formula & symmetry & case & theory & remark & principal value of A(⁶⁹Ga) closest to zero [MHz] & ⁶⁹Ga principal hyperfine coupling constant (second largest in magnitude) [MHz] & ⁶⁹Ga principal hyperfine coupling constant (largest in magnitude) [MHz] \\
\hline
wurtzite GaN & - & Zn_Ga–Mn_Ga complex, charge -1, spin 2, about Cs symmetry, nucleus: Ga with 4 N at 1.92 to 1.95 Å, 3.2 Å from the atom with the most spin, mean of 2 alike & HSE06 & the isotropic part lacks core polarization & 11.0 & 12.0 & 14.1 \\
β-Ga2O3 & C2/m, #12 & Nb_Ga center, charge +1, spin 1/2, on the Ga site with 6 O at a mean 2.00 Å, about Cs symmetry, nucleus: Ga with 6 O at 1.92 to 2.08 Å, 3.12 Å from the atom with the most spin, mean of 2 alike & HSE06 & the isotropic part lacks core polarization & 196 & 197 & 204 \\